chalcopyrite zinc silicon arsenide by r2SCAN -> cell volume per atom 21.5 Å3/atom
Bi3PS2 in Immm by HSE06 -> cell volume per atom 24.9 Å3/atom
orthorhombic B₂NbRe in Amm2, no. 38 by r2SCAN+rVV10 -> cell volume per atom 10.5 Å3/atom
triclinic O₄Pb₂Sn in P1, no. 1, (001) biaxial strain, ε = +1.5% by LDA -> cell volume per atom 17.1 Å3/atom